First-principles data

HSE06-D3(BJ)//r2SCAN+rVV10 with a CCSD(T) cluster correction run on geminal-silanol-terminated α-quartz SiO2(0001) (9.7 OH nm⁻²), etch step (*O)2SiF2 + HCl(g) + H2O(g) → (*O)SiClF2 + *OH + H2O(g) (HCl breaking the Si-O back bond, with H2O as the proton's relay), 1.44 nm² cell (remark: r2SCAN+rVV10 missed its lab check on barriers; a higher saddle may lie on the way; a lower adsorbed state, with the proton already passed, may exist; the saddle covers only a later part of the step) finished: activation barrier (from the adsorbed state) = 1.69 eV
optB88-vdW//r2SCAN+rVV10 run on Si(100)-(2×1) with two Cl per dimer, one on each dimer atom, reaction Cl* + AsH3 → AsH2* + HCl, 1.18 nm² cell (remark: r2SCAN+rVV10 missed its lab check on barriers) finished: activation barrier (from the adsorbed state) = 1.19 eV, transition-state energy (relative to the separated reactants) = 0.99 eV